{"formula": "Ag₂HgSnTeSe₃", "sg": "Cm, monoclinic", "xc": "DFT (r2SCAN)", "formation energy [eV atom⁻¹]": -0.26}
{"formula": "MoNi₃ intermetallic", "sg": "P6₃/mmc, hexagonal", "xc": "RPA@PBEsol", "remark": "doubtful: it includes the strain energy of another functional's geometry", "formation energy [eV atom⁻¹]": 0.00}
{"formula": "Fr2AsOClF4", "sg": "I4mm", "xc": "r²SCAN+D3(BJ)", "remark": "doubtful: it includes the strain energy of another functional's geometry", "formation energy [eV atom⁻¹]": -2.29}
{"formula": "Cs₂NaLiZn₂Se₄", "sg": "C222, orthorhombic", "xc": "r²SCAN+SOC", "formation energy [eV atom⁻¹]": -1.20}
{"formula": "RbBa2SbO", "sg": "P4/mmm", "xc": "DFT (PBEsol)", "formation energy [eV atom⁻¹]": -1.47}
{"formula": "NbTe₂Cl₂", "sg": "C2/m, monoclinic", "xc": "r²SCAN+D3(BJ)", "formation energy [eV atom⁻¹]": -0.91}
{"formula": "Li2NaAuO", "sg": "P4/mmm", "xc": "WC", "remark": "doubtful: it includes the strain energy of another functional's geometry", "formation energy [eV atom⁻¹]": -1.00}
{"formula": "MgYScPt₂ intermetallic", "sg": "I-4m2, tetragonal", "xc": "mBEEF", "remark": "doubtful: it includes the strain energy of another functional's geometry", "formation energy [eV atom⁻¹]": -1.05}
{"formula": "H₂AlCl₅", "sg": "P1, triclinic", "xc": "r²SCAN+D3(BJ)", "formation energy [eV atom⁻¹]": -1.19}
{"formula": "Au₃PSe₄", "sg": "I-42m, tetragonal", "xc": "hybrid DFT (HSE06)", "formation energy [eV atom⁻¹]": 0.03}
{"formula": "titanium tantalum vanadium carbide Ti₂TaVC₂", "sg": "Cm, monoclinic", "xc": "PET-OMat-S (machine-learned potential)", "formation energy [eV atom⁻¹]": -0.57}
{"formula": "Pb3HgSeTe3", "sg": "Amm2", "xc": "DFT-LDA", "formation energy [eV atom⁻¹]": -0.29}
{"formula": "In₄AuSb₂As₃", "sg": "Imm2, orthorhombic", "xc": "DFT (PBEsol)", "formation energy [eV atom⁻¹]": -0.03}
{"formula": "yttrium silicide Y₅Si", "sg": "C2/m, monoclinic", "xc": "DFT-LDA", "remark": "doubtful: it includes the strain energy of another functional's geometry", "formation energy [eV atom⁻¹]": -0.12}
{"formula": "Pb₂SeS", "sg": "C2/m, monoclinic", "xc": "PET-OMAD-S (machine-learned potential)", "formation energy [eV atom⁻¹]": -0.54}
{"formula": "Cs₂AgTlCl₄F₂", "sg": "I4/mmm, tetragonal", "xc": "SevenNet-l3i5+D3(BJ) (machine-learned potential)", "formation energy [eV atom⁻¹]": -1.62}